formula & space group & theory & remark & mixing enthalpy (reference states: Ni and Pd, both in space group Fm-3m) [meV atom⁻¹] \\
\hline
L10 NiPd & P4/mmm & PBE & doubtful: it includes the strain energy of another functional's geometry & 29.07 \\